DFT results

SrReO3 (C2/m, #12), (110) slab, 15.6 Å thin film | r2SCAN meta-GGA | avg. NN distance r_NN 1.998 Å | slab thickness between the outermost nuclei 14.45 Å | shortest interatomic distance 1.787 Å